| compound | space group | system | theory | remark | result |
|---|---|---|---|---|---|
| wurtzite GaN | P6_3mc | Ga-site Al complexed with Ga-site Be (Al_Ga–Be_Ga), charge 0, spin 1/2, about Cs symmetry, nucleus: Ga with 4 N at 1.94 to 1.95 Å, 4.39 Å from the atom with the most spin, mean of 2 alike | r2SCAN on HSE06 geometries | the isotropic part lacks core polarization; in a test radical the isotropic part was over 25% off the all-electron value | ⁶⁹Ga isotropic hyperfine coupling -9.53 MHz; Ga-69 dipolar hyperfine constant A_dip (A∥ = A_iso + 2A_dip) 0.80 MHz |
| loss of Cl from Al(CH3CH(CH2)CH3)3Cl* to form Al(CH3CH(CH2)CH3)3* + Cl* on the RuAl(110) facet with a mixed aluminum–ruthenium top layer | - | - | rev-vdW-DF2 | this method puts whole depositions too far uphill | surface reaction energy ΔE, each adsorbate in its own cell -0.92 eV |